Relaxed structures from a DFT study of C at the Σ3 (112)[1-10] symmetric tilt grain boundary in bcc W

They can include metastable forms and reference structures, such as a clean host or a free molecule. Learned potentials proposed many of the starting structures, and made any amorphous part.

A periodic cell (1 C and 120 W atoms), relaxed in r2SCAN with the first 18 atoms held:
121
Lattice="8.9633 0 0 4.4816 8.2333 0 0 0 26.0521" pbc="T T T"
W 4.482 0.479 0
W 8.963 0.479 0
W 4.482 3.223 0
W 8.963 3.223 0
W 4.482 5.967 0
W 8.963 5.967 0
W 2.241 2.288 1.37
W 6.722 2.288 1.37
W 6.722 5.033 1.37
W 11.204 5.033 1.37
W 6.722 7.777 1.37
W 11.204 7.777 1.37
W 2.241 2.288 24.682
W 6.722 2.288 24.682
W 6.722 5.033 24.682
W 11.204 5.033 24.682
W 6.722 7.777 24.682
W 11.204 7.777 24.682
W 4.481 1.379 2.627
W 8.962 1.379 2.626
W 4.481 4.123 2.626
W 8.963 4.123 2.626
W 4.481 6.868 2.626
W 8.962 6.868 2.626
W 2.239 0.45 3.923
W 6.721 0.449 3.922
W 2.239 3.194 3.921
W 6.72 3.194 3.923
W 6.72 5.938 3.922
W 11.202 5.937 3.922
W 4.479 2.281 5.206
W 8.96 2.281 5.206
W 4.479 5.026 5.207
W 8.96 5.027 5.207
W 4.478 7.771 5.206
W 8.961 7.771 5.206
W 2.239 1.368 6.494
W 6.72 1.371 6.504
W 2.238 4.113 6.5
W 6.72 4.114 6.502
W 6.72 6.856 6.498
W 11.201 6.861 6.499
W 4.481 0.454 7.792
W 8.959 0.454 7.792
W 4.479 3.202 7.792
W 8.961 3.202 7.792
W 4.478 5.944 7.793
W 8.962 5.945 7.792
W 2.238 2.277 9.077
W 6.719 2.288 9.088
W 6.72 5.029 9.082
W 11.201 5.046 9.066
W 6.72 7.762 9.058
W 11.201 7.782 9.085
W 4.482 1.36 10.371
W 8.956 1.36 10.37
W 4.488 4.11 10.373
W 8.95 4.11 10.373
W 4.483 6.849 10.385
W 8.954 6.85 10.385
W 2.237 3.317 11.537
W 2.237 0.419 11.607
W 11.2 5.979 11.646
W 6.719 0.458 11.654
W 6.72 3.181 11.664
W 6.719 5.912 11.655
C 2.237 1.924 13.025
W 4.443 2.204 13.026
W 8.996 2.202 13.025
W 4.47 4.995 13.025
W 8.967 4.996 13.025
W 4.463 7.693 13.026
W 8.974 7.694 13.026
W 2.237 0.424 14.448
W 6.719 0.463 14.397
W 6.719 3.187 14.387
W 6.719 5.917 14.397
W 11.2 5.983 14.406
W 2.238 3.321 14.512
W 4.483 1.363 15.681
W 8.956 1.363 15.682
W 4.488 4.113 15.679
W 8.951 4.113 15.678
W 4.484 6.853 15.667
W 8.954 6.853 15.666
W 2.238 2.281 16.975
W 6.72 2.291 16.964
W 6.72 5.032 16.969
W 11.201 5.049 16.986
W 6.72 7.764 16.994
W 11.201 7.784 16.967
W 4.481 0.456 18.26
W 8.959 0.456 18.259
W 4.479 3.204 18.259
W 8.961 3.204 18.259
W 4.478 5.945 18.259
W 8.962 5.946 18.259
W 6.72 1.372 19.548
W 2.238 1.369 19.558
W 6.72 4.115 19.55
W 11.201 4.114 19.552
W 6.72 6.858 19.554
W 11.202 6.862 19.552
W 4.479 2.283 20.845
W 8.959 2.283 20.845
W 4.479 5.028 20.845
W 8.96 5.028 20.845
W 4.478 7.772 20.846
W 8.961 7.772 20.846
W 6.72 0.45 22.13
W 2.238 0.451 22.129
W 2.239 3.194 22.13
W 6.72 3.195 22.128
W 6.719 5.938 22.13
W 11.201 5.938 22.13
W 4.481 1.38 23.425
W 8.962 1.38 23.426
W 4.48 4.124 23.426
W 8.962 4.124 23.426
W 4.48 6.869 23.426
W 8.962 6.868 23.426

A periodic cell (1 C and 120 W atoms), relaxed in r2SCAN with the first 18 atoms held:
121
Lattice="8.9633 0 0 4.4816 8.2333 0 0 0 26.0521" pbc="T T T"
W 4.482 0.479 0
W 8.963 0.479 0
W 4.482 3.223 0
W 8.963 3.223 0
W 4.482 5.967 0
W 8.963 5.967 0
W 2.241 2.288 1.37
W 6.722 2.288 1.37
W 6.722 5.033 1.37
W 11.204 5.033 1.37
W 6.722 7.777 1.37
W 11.204 7.777 1.37
W 2.241 2.288 24.682
W 6.722 2.288 24.682
W 6.722 5.033 24.682
W 11.204 5.033 24.682
W 6.722 7.777 24.682
W 11.204 7.777 24.682
W 4.481 1.402 2.629
W 8.963 1.402 2.626
W 4.481 4.147 2.628
W 8.963 4.147 2.627
W 4.481 6.89 2.625
W 8.963 6.891 2.626
W 2.24 0.49 3.922
W 6.721 0.49 3.922
W 2.24 3.237 3.923
W 6.721 3.237 3.923
W 6.721 5.981 3.925
W 11.203 5.981 3.925
W 4.479 2.343 5.209
W 8.961 2.344 5.202
W 4.48 5.087 5.209
W 8.961 5.093 5.205
W 4.48 7.827 5.203
W 8.961 7.832 5.214
W 2.244 1.451 6.494
W 6.715 1.451 6.494
W 6.719 4.199 6.502
W 11.204 4.198 6.502
W 6.723 6.934 6.504
W 11.2 6.934 6.503
W 4.48 0.546 7.805
W 8.962 0.534 7.758
W 4.48 3.3 7.797
W 8.962 3.327 7.759
W 4.48 6.034 7.805
W 8.962 6.049 7.807
W 2.272 2.411 9.068
W 6.686 2.412 9.067
W 6.711 5.156 9.101
W 11.211 5.156 9.101
W 6.72 7.89 9.086
W 11.203 7.89 9.086
W 8.96 1.653 10.146
W 4.48 1.451 10.401
W 4.479 4.199 10.406
W 8.961 4.269 10.386
W 4.48 6.969 10.424
W 8.961 6.971 10.415
W 2.235 3.322 11.641
W 6.723 3.322 11.642
C 8.961 0.487 11.73
W 2.184 0.582 11.668
W 6.774 0.582 11.668
W 6.72 6.053 11.69
W 11.2 6.054 11.689
W 4.477 2.185 13.046
W 8.959 2.206 13.04
W 4.478 4.89 13.072
W 8.96 4.974 13.064
W 8.959 7.695 13.071
W 4.478 7.522 13.287
W 2.245 0.303 14.413
W 6.711 0.303 14.414
W 2.228 3.054 14.384
W 6.728 3.054 14.384
W 6.731 5.782 14.427
W 11.188 5.782 14.426
W 8.96 1.238 15.688
W 4.478 1.253 15.677
W 4.479 3.977 15.683
W 8.96 3.981 15.677
W 8.96 6.738 15.681
W 4.479 6.709 15.759
W 2.236 2.178 16.968
W 6.722 2.178 16.968
W 6.726 4.917 16.978
W 11.196 4.916 16.978
W 6.726 7.669 16.984
W 11.195 7.669 16.984
W 4.479 0.369 18.262
W 8.961 0.369 18.27
W 4.479 3.11 18.263
W 8.961 3.111 18.26
W 4.48 5.851 18.282
W 8.961 5.853 18.262
W 2.238 1.296 19.552
W 6.719 1.296 19.552
W 2.237 4.038 19.554
W 6.721 4.037 19.553
W 6.721 6.783 19.557
W 11.199 6.783 19.557
W 4.478 2.226 20.849
W 8.96 7.715 20.849
W 8.96 2.226 20.851
W 4.478 4.968 20.854
W 8.96 4.97 20.85
W 4.478 7.716 20.853
W 2.238 0.41 22.132
W 6.719 0.41 22.132
W 2.238 3.154 22.132
W 6.72 3.154 22.132
W 6.72 5.899 22.132
W 11.2 5.899 22.132
W 4.48 1.358 23.427
W 8.962 1.359 23.427
W 4.48 4.102 23.429
W 8.962 4.103 23.428
W 4.48 6.847 23.428
W 8.961 6.847 23.427

A periodic cell (1 C and 120 W atoms), relaxed in r2SCAN with the first 18 atoms held:
121
Lattice="8.9633 0 0 4.4816 8.2333 0 0 0 26.0521" pbc="T T T"
W 4.482 0.479 0
W 8.963 0.479 0
W 4.482 3.223 0
W 8.963 3.223 0
W 4.482 5.967 0
W 8.963 5.967 0
W 2.241 2.288 1.37
W 6.722 2.288 1.37
W 6.722 5.033 1.37
W 11.204 5.033 1.37
W 6.722 7.777 1.37
W 11.204 7.777 1.37
W 2.241 2.288 24.682
W 6.722 2.288 24.682
W 6.722 5.033 24.682
W 11.204 5.033 24.682
W 6.722 7.777 24.682
W 11.204 7.777 24.682
W 4.486 1.383 2.63
W 8.967 1.385 2.628
W 4.487 4.128 2.63
W 8.967 4.129 2.629
W 4.486 6.872 2.627
W 8.967 6.872 2.629
W 2.25 0.459 3.923
W 6.729 0.46 3.925
W 2.248 3.204 3.923
W 6.73 3.204 3.928
W 6.731 5.946 3.927
W 11.21 5.948 3.925
W 4.497 2.298 5.214
W 8.974 2.299 5.209
W 4.492 5.04 5.21
W 8.973 5.038 5.215
W 4.491 7.783 5.201
W 8.976 7.784 5.215
W 2.265 1.389 6.492
W 6.736 1.393 6.511
W 2.255 4.138 6.501
W 6.739 4.131 6.519
W 6.742 6.873 6.503
W 11.213 6.877 6.503
W 4.513 0.49 7.805
W 8.985 0.462 7.756
W 4.505 3.234 7.801
W 8.983 3.221 7.803
W 4.496 5.969 7.793
W 8.98 5.963 7.814
W 2.285 2.334 9.06
W 6.75 2.337 9.143
W 6.721 5.085 9.114
W 11.197 5.069 9.088
W 6.779 7.803 9.064
W 11.223 7.809 9.086
W 9.168 1.254 10.269
W 4.498 1.432 10.408
W 8.934 4.119 10.423
W 4.435 4.174 10.375
W 4.467 6.87 10.39
W 8.991 6.905 10.391
C 7.779 2.362 11.111
W 6.737 0.553 11.64
W 6.721 6.124 11.65
W 2.288 0.521 11.656
W 2.225 3.249 11.659
W 11.169 5.991 11.664
W 6.481 3.576 11.903
W 8.917 2.269 13
W 4.467 7.746 13.04
W 4.415 2.253 13.075
W 4.392 5.018 13.094
W 8.958 5.034 13.062
W 8.953 7.767 13.052
W 2.205 0.421 14.396
W 6.699 0.417 14.386
W 2.19 3.165 14.405
W 6.69 5.883 14.381
W 11.176 5.926 14.409
W 6.683 3.148 14.48
W 4.447 1.334 15.683
W 8.935 1.339 15.66
W 4.442 4.086 15.688
W 8.943 4.084 15.676
W 4.455 6.835 15.672
W 8.929 6.829 15.67
W 2.214 2.265 16.966
W 6.7 2.258 16.981
W 6.696 5.013 16.971
W 11.175 5.014 16.971
W 6.695 7.753 16.96
W 11.181 7.756 16.969
W 4.459 0.438 18.256
W 8.943 0.44 18.256
W 4.459 3.183 18.26
W 8.944 3.184 18.254
W 4.461 5.929 18.255
W 8.94 5.929 18.253
W 2.223 1.353 19.545
W 6.705 4.101 19.547
W 11.185 4.099 19.548
W 6.704 6.845 19.547
W 11.185 6.844 19.547
W 6.705 1.355 19.551
W 4.467 2.271 20.845
W 8.949 2.272 20.845
W 4.467 5.017 20.844
W 8.949 5.016 20.843
W 4.467 7.76 20.843
W 8.948 7.76 20.844
W 2.23 0.441 22.128
W 6.712 0.441 22.129
W 2.23 3.186 22.128
W 6.712 3.187 22.13
W 6.712 5.931 22.128
W 11.194 5.931 22.128
W 4.476 1.376 23.425
W 8.957 1.375 23.424
W 4.476 4.12 23.425
W 8.958 4.12 23.425
W 4.476 6.864 23.424
W 8.957 6.865 23.423

A periodic cell (1 C and 120 W atoms), relaxed in r2SCAN with the first 18 atoms held:
121
Lattice="8.9633 0 0 4.4816 8.2333 0 0 0 26.0521" pbc="T T T"
W 4.482 0.479 0
W 8.963 0.479 0
W 4.482 3.223 0
W 8.963 3.223 0
W 4.482 5.967 0
W 8.963 5.967 0
W 2.241 2.288 1.37
W 6.722 2.288 1.37
W 6.722 5.033 1.37
W 11.204 5.033 1.37
W 6.722 7.777 1.37
W 11.204 7.777 1.37
W 2.241 2.288 24.682
W 6.722 2.288 24.682
W 6.722 5.033 24.682
W 11.204 5.033 24.682
W 6.722 7.777 24.682
W 11.204 7.777 24.682
W 4.486 1.364 2.626
W 8.967 1.364 2.627
W 4.485 4.108 2.627
W 8.968 4.108 2.627
W 4.485 6.853 2.626
W 8.968 6.852 2.627
W 2.248 0.423 3.921
W 6.731 0.421 3.924
W 2.249 3.166 3.923
W 6.731 3.166 3.923
W 6.731 5.909 3.92
W 11.211 5.91 3.924
W 4.494 2.242 5.206
W 8.975 2.243 5.209
W 4.492 4.985 5.207
W 8.977 4.983 5.21
W 4.492 7.732 5.207
W 8.977 7.731 5.203
W 2.258 1.32 6.501
W 6.744 1.32 6.505
W 2.257 4.059 6.508
W 6.74 4.061 6.502
W 6.737 6.801 6.486
W 11.223 6.804 6.507
W 4.513 0.392 7.781
W 8.982 0.397 7.798
W 4.503 3.144 7.793
W 8.987 3.133 7.814
W 4.495 5.88 7.794
W 8.992 5.878 7.794
W 6.747 7.678 9.018
W 2.267 2.205 9.087
W 6.748 2.223 9.083
W 6.744 4.955 9.075
W 11.226 4.951 9.098
W 11.242 7.714 9.09
W 4.539 1.304 10.343
W 8.997 1.284 10.438
W 4.477 4.039 10.383
W 8.968 4.039 10.4
W 9.028 6.749 10.36
W 4.504 6.772 10.374
W 2.471 0.191 11.495
W 6.697 3.133 11.647
W 6.726 0.387 11.668
W 2.218 3.074 11.685
W 6.727 5.822 11.659
W 11.217 5.866 11.665
C 1.137 1.263 12.406
W 4.468 2.261 13.009
W 4.446 4.984 13.009
W 8.947 5.056 13.039
W 4.472 7.752 12.996
W 9.003 7.756 13.031
W 8.739 2.415 13.2
W 6.705 0.547 14.423
W 2.201 0.59 14.358
W 2.215 3.335 14.431
W 6.619 3.33 14.435
W 11.184 6.045 14.407
W 6.693 6.06 14.394
W 4.458 6.936 15.65
W 4.44 1.436 15.659
W 8.919 1.45 15.709
W 4.442 4.19 15.673
W 8.921 4.204 15.693
W 8.926 6.935 15.667
W 2.211 2.363 16.963
W 6.683 2.365 16.982
W 6.688 5.118 16.969
W 11.171 5.114 16.971
W 11.174 7.85 16.966
W 6.692 7.859 16.954
W 4.455 0.518 18.25
W 8.94 0.513 18.256
W 4.453 3.263 18.254
W 8.935 3.265 18.26
W 4.455 6.007 18.251
W 8.935 6.011 18.256
W 2.219 1.42 19.548
W 6.699 4.167 19.549
W 11.181 4.165 19.548
W 6.699 6.912 19.546
W 11.181 6.91 19.549
W 6.7 1.419 19.552
W 4.463 2.321 20.841
W 8.945 2.321 20.842
W 4.463 5.066 20.84
W 8.945 5.066 20.841
W 4.464 7.809 20.841
W 8.945 7.81 20.841
W 2.228 0.477 22.126
W 6.71 0.476 22.128
W 2.229 3.221 22.128
W 6.71 3.221 22.127
W 6.71 5.966 22.126
W 11.192 5.965 22.127
W 4.475 1.393 23.423
W 8.957 1.394 23.424
W 4.475 4.138 23.423
W 8.957 4.138 23.424
W 4.475 6.882 23.424
W 8.956 6.882 23.423

A periodic cell (1 C and 120 W atoms), relaxed in r2SCAN with the first 18 atoms held:
121
Lattice="8.9633 0 0 4.4816 8.2333 0 0 0 26.0521" pbc="T T T"
W 4.482 0.479 0
W 8.963 0.479 0
W 4.482 3.223 0
W 8.963 3.223 0
W 4.482 5.967 0
W 8.963 5.967 0
W 2.241 2.288 1.37
W 6.722 2.288 1.37
W 6.722 5.033 1.37
W 11.204 5.033 1.37
W 6.722 7.777 1.37
W 11.204 7.777 1.37
W 2.241 2.288 24.682
W 6.722 2.288 24.682
W 6.722 5.033 24.682
W 11.204 5.033 24.682
W 6.722 7.777 24.682
W 11.204 7.777 24.682
W 4.482 1.381 2.624
W 8.962 1.381 2.624
W 4.482 4.128 2.624
W 8.962 4.128 2.623
W 4.48 6.872 2.628
W 8.963 6.872 2.628
W 2.24 0.45 3.914
W 6.721 0.457 3.926
W 2.239 3.201 3.915
W 6.721 3.2 3.919
W 6.721 5.944 3.92
W 11.203 5.95 3.915
W 4.484 2.292 5.196
W 8.957 2.293 5.196
W 4.483 5.04 5.205
W 8.958 5.04 5.205
W 4.479 7.775 5.208
W 8.962 7.775 5.208
W 2.239 1.367 6.461
W 6.721 1.373 6.505
W 6.721 4.129 6.499
W 11.203 4.16 6.464
W 6.721 6.866 6.512
W 11.203 6.875 6.51
W 4.481 0.465 7.799
W 8.963 0.466 7.799
W 4.509 3.22 7.774
W 8.934 3.221 7.774
W 4.489 5.966 7.809
W 8.954 5.965 7.809
W 2.24 2.448 8.852
W 6.721 2.273 9.088
W 6.721 5.016 9.093
W 11.203 5.076 9.089
W 6.721 7.798 9.129
W 11.203 7.79 9.107
W 4.422 1.329 10.415
W 9.019 1.329 10.416
W 4.476 4.078 10.382
W 8.965 4.078 10.382
W 4.479 6.809 10.422
W 8.962 6.808 10.421
C 2.239 1.317 10.46
W 2.239 3.137 11.632
W 6.721 3.103 11.644
W 6.721 0.424 11.655
W 6.721 5.797 11.673
W 11.203 5.903 11.662
W 2.24 0.121 12.011
W 4.46 4.933 13.037
W 8.98 4.933 13.037
W 4.49 2.218 13.06
W 8.95 2.219 13.059
W 4.41 7.68 13.075
W 9.032 7.681 13.075
W 6.721 0.428 14.424
W 2.24 3.167 14.41
W 6.72 3.19 14.395
W 11.202 5.896 14.422
W 6.721 5.957 14.394
W 2.239 0.456 14.551
W 4.501 1.349 15.698
W 8.941 1.349 15.698
W 4.485 4.09 15.677
W 8.957 4.09 15.676
W 4.48 6.828 15.691
W 8.963 6.827 15.691
W 2.24 2.286 16.995
W 6.722 2.28 16.975
W 6.721 5.02 16.967
W 11.203 5.014 16.974
W 6.721 7.757 17.006
W 11.203 7.758 16.98
W 4.484 0.445 18.27
W 8.959 0.446 18.27
W 4.483 3.191 18.264
W 8.961 3.191 18.264
W 4.48 5.931 18.266
W 8.963 5.931 18.266
W 2.239 1.362 19.561
W 6.721 1.36 19.556
W 2.24 4.107 19.559
W 6.721 4.104 19.554
W 6.721 6.846 19.562
W 11.203 6.847 19.555
W 4.48 2.276 20.849
W 8.961 2.276 20.85
W 4.48 5.019 20.85
W 8.961 5.02 20.85
W 4.479 7.764 20.852
W 8.961 7.764 20.852
W 2.239 0.444 22.134
W 6.721 0.445 22.131
W 2.239 3.189 22.133
W 6.721 3.189 22.131
W 6.721 5.932 22.132
W 11.202 5.934 22.132
W 4.481 1.376 23.428
W 8.962 1.377 23.428
W 4.481 4.12 23.427
W 8.962 4.121 23.427
W 4.481 6.865 23.428
W 8.963 6.865 23.428

A periodic cell (1 C and 120 W atoms), relaxed in r2SCAN with the first 18 atoms held:
121
Lattice="8.9633 0 0 4.4816 8.2333 0 0 0 26.0521" pbc="T T T"
W 4.482 0.479 0
W 8.963 0.479 0
W 4.482 3.223 0
W 8.963 3.223 0
W 4.482 5.967 0
W 8.963 5.967 0
W 2.241 2.288 1.37
W 6.722 2.288 1.37
W 6.722 5.033 1.37
W 11.204 5.033 1.37
W 6.722 7.777 1.37
W 11.204 7.777 1.37
W 2.241 2.288 24.682
W 6.722 2.288 24.682
W 6.722 5.033 24.682
W 11.204 5.033 24.682
W 6.722 7.777 24.682
W 11.204 7.777 24.682
W 4.482 1.382 2.631
W 8.963 1.379 2.619
W 4.482 4.128 2.626
W 8.963 4.13 2.619
W 4.481 6.872 2.627
W 8.963 6.878 2.62
W 2.242 0.453 3.925
W 6.721 0.453 3.925
W 2.246 3.203 3.914
W 6.717 3.203 3.914
W 6.718 5.951 3.921
W 11.207 5.95 3.921
W 4.481 2.285 5.213
W 8.963 2.276 5.164
W 4.481 5.039 5.208
W 8.963 5.072 5.168
W 4.481 7.777 5.217
W 8.963 7.787 5.218
W 2.242 1.379 6.505
W 6.722 1.378 6.505
W 2.277 4.135 6.483
W 6.687 4.135 6.484
W 6.713 6.878 6.519
W 11.215 6.878 6.519
W 8.966 3.377 7.553
W 4.483 0.467 7.828
W 4.483 3.186 7.817
W 4.482 5.934 7.819
W 8.964 5.991 7.806
W 8.965 0.47 7.851
C 8.963 2.237 9.132
W 2.197 2.258 9.117
W 6.768 2.258 9.116
W 6.724 5.006 9.091
W 11.204 5.007 9.091
W 6.726 7.738 9.132
W 11.202 7.738 9.132
W 4.482 1.316 10.412
W 4.483 4.03 10.401
W 8.964 4.03 10.386
W 4.483 6.739 10.424
W 8.964 6.796 10.41
W 8.963 1.112 10.717
W 2.29 0.356 11.722
W 6.675 0.355 11.721
W 2.246 3.122 11.695
W 6.719 3.121 11.697
W 6.731 5.85 11.682
W 11.197 5.849 11.683
W 4.481 4.949 13.049
W 4.482 2.213 13.058
W 8.963 2.234 13.109
W 8.964 4.957 13.053
W 4.482 7.679 13.108
W 8.963 7.69 13.059
W 2.236 0.422 14.438
W 6.729 0.422 14.439
W 2.246 3.173 14.431
W 6.718 3.174 14.431
W 6.728 5.911 14.423
W 11.199 5.912 14.423
W 4.482 1.334 15.686
W 8.964 1.338 15.709
W 4.482 4.08 15.685
W 8.964 4.083 15.692
W 4.483 6.819 15.687
W 8.964 6.824 15.687
W 2.243 2.271 16.985
W 6.722 2.271 16.985
W 6.723 5.014 16.981
W 11.206 5.015 16.981
W 6.724 7.757 16.983
W 11.205 7.757 16.983
W 4.483 0.44 18.266
W 8.964 0.438 18.268
W 4.483 3.184 18.265
W 8.965 3.187 18.269
W 4.483 5.928 18.265
W 8.964 5.929 18.266
W 2.241 1.355 19.559
W 6.722 1.356 19.559
W 2.241 4.1 19.558
W 6.723 4.1 19.559
W 6.723 6.844 19.559
W 11.204 6.844 19.559
W 4.481 2.272 20.851
W 8.962 2.271 20.851
W 4.481 5.016 20.85
W 8.962 5.016 20.851
W 4.481 7.761 20.851
W 8.962 7.761 20.85
W 2.24 0.442 22.133
W 6.721 0.442 22.133
W 2.24 3.186 22.133
W 6.722 3.186 22.134
W 6.721 5.931 22.133
W 11.203 5.931 22.133
W 4.481 1.375 23.428
W 8.963 1.375 23.428
W 4.481 4.119 23.427
W 8.963 4.12 23.428
W 4.481 6.864 23.427
W 8.963 6.864 23.427

A periodic cell (1 C and 119 W atoms), relaxed in r2SCAN with the first 18 atoms held:
120
Lattice="8.9633 0 0 4.4816 8.2333 0 0 0 26.0521" pbc="T T T"
W 4.482 0.479 0
W 8.963 0.479 0
W 4.482 3.223 0
W 8.963 3.223 0
W 4.482 5.967 0
W 8.963 5.967 0
W 2.241 2.288 1.37
W 6.722 2.288 1.37
W 6.722 5.033 1.37
W 11.204 5.033 1.37
W 6.722 7.777 1.37
W 11.204 7.777 1.37
W 2.241 2.288 24.682
W 6.722 2.288 24.682
W 6.722 5.033 24.682
W 11.204 5.033 24.682
W 6.722 7.777 24.682
W 11.204 7.777 24.682
W 4.484 1.379 2.637
W 8.967 1.378 2.637
W 4.485 4.123 2.637
W 8.966 4.122 2.634
W 4.485 6.867 2.638
W 8.966 6.868 2.636
W 2.246 0.448 3.939
W 6.728 0.448 3.936
W 2.247 3.19 3.938
W 6.726 3.192 3.94
W 6.729 5.938 3.939
W 11.209 5.937 3.933
W 4.489 2.277 5.228
W 8.969 2.28 5.224
W 4.492 5.022 5.231
W 8.969 5.022 5.219
W 4.492 7.771 5.229
W 8.97 7.772 5.226
W 2.252 1.361 6.535
W 6.733 1.367 6.527
W 2.256 4.106 6.524
W 6.727 4.111 6.527
W 6.733 6.86 6.532
W 11.219 6.852 6.515
W 4.493 0.451 7.828
W 8.98 0.458 7.827
W 4.502 3.187 7.833
W 8.971 3.197 7.815
W 8.973 5.932 7.787
W 4.507 5.953 7.821
W 2.232 2.296 9.123
W 6.731 2.285 9.117
W 6.737 5.044 9.118
W 11.244 5.01 9.089
W 11.232 7.781 9.092
W 6.753 7.812 9.216
W 9.148 6.71 10.313
W 8.972 1.352 10.42
W 4.506 4.111 10.413
W 8.956 4.075 10.409
W 4.465 6.861 10.412
W 4.41 1.296 10.462
C 7.657 7.961 11.181
W 6.737 6.144 11.644
W 6.711 0.457 11.653
W 2.243 3.169 11.656
W 6.713 3.219 11.669
W 11.228 5.875 11.688
W 4.499 2.315 13.036
W 8.944 2.278 13.003
W 4.478 5.025 13.043
W 8.941 5.027 13.026
W 4.446 7.774 13.033
W 8.883 7.812 12.955
W 2.207 0.5 14.274
W 6.705 0.473 14.378
W 2.228 3.227 14.374
W 6.711 3.211 14.405
W 6.709 5.949 14.358
W 11.176 5.991 14.396
W 4.456 1.372 15.638
W 8.96 1.38 15.643
W 8.95 4.127 15.649
W 4.472 6.874 15.638
W 8.943 6.876 15.63
W 4.465 4.13 15.656
W 2.228 2.304 16.922
W 6.708 2.301 16.944
W 6.711 5.053 16.945
W 11.191 5.057 16.942
W 6.709 7.793 16.909
W 11.19 7.799 16.944
W 4.467 0.473 18.222
W 8.956 0.474 18.225
W 4.469 3.217 18.23
W 8.955 3.218 18.231
W 4.472 5.964 18.233
W 8.95 5.965 18.231
W 2.232 1.379 19.521
W 6.713 1.383 19.528
W 6.714 4.126 19.527
W 11.194 4.124 19.526
W 6.715 6.875 19.524
W 11.195 6.873 19.527
W 4.474 2.292 20.825
W 8.955 2.292 20.826
W 4.475 5.038 20.825
W 8.955 5.039 20.825
W 4.474 7.782 20.826
W 8.956 7.782 20.825
W 2.235 0.458 22.114
W 6.717 0.456 22.116
W 2.235 3.201 22.115
W 6.717 3.202 22.116
W 6.716 5.945 22.113
W 11.198 5.945 22.116
W 4.479 1.384 23.415
W 8.961 1.383 23.415
W 4.478 4.128 23.416
W 8.959 4.128 23.416
W 4.479 6.873 23.415
W 8.96 6.872 23.415

A slab (1 C and 120 W atoms), relaxed in r2SCAN with the first 18 atoms held:
121
Lattice="8.9633 0 0 4.4816 8.2333 0 0 0 37.33" pbc="T T F"
W 2.239 2.252 17.942
W 6.721 2.252 17.942
W 6.721 4.997 17.942
W 11.203 4.997 17.942
W 6.721 7.741 17.942
W 11.203 7.741 17.942
W 4.48 0.487 19.323
W 8.961 0.487 19.323
W 4.48 3.231 19.323
W 8.962 3.231 19.323
W 4.48 5.976 19.323
W 8.962 5.976 19.323
W 2.239 2.33 20.679
W 6.721 2.33 20.679
W 6.721 5.074 20.679
W 11.203 5.074 20.679
W 6.721 7.819 20.679
W 11.203 7.819 20.679
W 4.489 2.188 6.503
W 8.971 2.188 6.503
W 4.489 4.932 6.503
W 8.971 4.932 6.503
W 4.489 7.676 6.503
W 8.971 7.676 6.503
W 2.247 0.42 7.601
W 6.729 0.42 7.601
W 2.247 3.164 7.601
W 6.729 3.164 7.601
W 6.729 5.909 7.601
W 11.21 5.909 7.601
W 4.487 1.376 8.912
W 8.969 1.376 8.912
W 4.487 4.121 8.912
W 8.969 4.121 8.912
W 4.487 6.865 8.912
W 8.969 6.865 8.912
W 2.244 2.276 10.196
W 6.726 2.276 10.196
W 6.726 5.02 10.196
W 11.208 5.02 10.196
W 6.726 7.765 10.196
W 11.208 7.765 10.196
W 4.485 0.435 11.521
W 8.966 0.435 11.521
W 4.485 3.179 11.52
W 8.966 3.179 11.52
W 4.485 5.924 11.52
W 8.966 5.924 11.52
W 2.243 1.341 12.796
W 6.724 1.341 12.796
W 2.243 4.085 12.796
W 6.724 4.085 12.796
W 6.724 6.829 12.796
W 11.206 6.829 12.796
W 4.482 2.265 14.095
W 8.964 2.265 14.095
W 4.482 5.009 14.095
W 8.964 5.009 14.095
W 4.482 7.754 14.095
W 8.964 7.754 14.095
W 2.241 0.426 15.375
W 6.723 0.426 15.376
W 2.241 3.17 15.375
W 6.723 3.17 15.376
W 6.723 5.915 15.375
W 11.204 5.915 15.375
W 4.481 1.354 16.684
W 8.963 1.354 16.684
W 4.481 4.098 16.684
W 8.963 4.099 16.684
W 4.481 6.843 16.684
W 8.963 6.843 16.684
W 4.481 1.416 21.955
W 8.962 1.416 21.953
W 4.481 4.161 21.952
W 8.962 4.161 21.953
W 4.481 6.906 21.952
W 8.962 6.906 21.953
W 2.24 3.239 23.25
W 6.721 3.238 23.249
W 6.72 5.983 23.25
W 11.204 5.983 23.25
W 2.24 0.493 23.25
W 6.72 0.493 23.25
W 4.48 2.316 24.536
W 8.962 2.316 24.532
W 4.48 5.064 24.532
W 8.962 5.067 24.533
W 4.48 7.806 24.532
W 8.962 7.805 24.539
W 2.243 1.408 25.818
W 6.719 1.408 25.818
W 6.726 4.151 25.817
W 11.199 4.152 25.817
W 6.721 6.9 25.821
W 11.204 6.9 25.822
W 8.962 0.505 27.128
W 4.481 3.249 27.137
W 8.963 3.265 27.117
W 4.481 5.982 27.116
W 8.963 6.008 27.14
W 4.481 0.5 27.155
W 2.268 2.344 28.424
W 6.694 2.344 28.423
W 6.729 5.095 28.415
W 11.197 5.096 28.415
W 6.708 7.841 28.438
W 11.218 7.841 28.439
W 8.962 1.522 29.65
W 4.481 4.121 29.739
W 8.962 4.186 29.726
W 4.481 6.826 29.727
W 4.483 1.404 29.786
W 8.962 6.935 29.768
W 2.254 3.168 30.824
W 6.71 3.167 30.825
W 6.74 5.868 30.829
W 11.186 5.867 30.829
W 2.046 0.401 30.907
W 6.92 0.4 30.91
C 8.965 0.071 31.277
